Computed values

| formula | symmetry | case | theory | result |
|---|---|---|---|---|
| SrPbHf2O6 | Pmma | Pmma order with 33% unlike pairs | r2SCAN | density 9.066 g/cm³; mean distance to the nearest neighbour 2.171 Å; lattice constant a 5.790 Å; lattice constant b 8.132 Å; lattice constant c 5.818 Å |
| MgIn2HfO6 | R-3 | -1% uniaxial strain along [1-100] | HSE06 | electron effective mass 0.36 m_e |
| C7H6N4O | P-1 | - | r²SCAN+D3(BJ) | volume 10.2 Å³/atom |
| scandium monophosphide | P6_3/mmc | - | PBEsol | elastic constant C13 60.52 GPa; elastic constant C33 235.7 GPa; elastic constant C44 81.21 GPa; Poisson's ratio (Hill average) 0.236; longitudinal speed of sound in a polycrystal 7.516 km/s; transverse speed of sound in a polycrystal 4.419 km/s |